r²SCAN and r²SCAN+rVV10 run on Cd4TeSe3 in P-43m finished: optical dielectric constant = 6.86, lattice contribution to the permittivity ε_latt = 3.32, index of refraction = 2.62, refractive index anisotropy (Δn) = 0.000, reflectance R (hν < E_g) = 0.200, optical polarizability = 37.7 Å³ per formula unit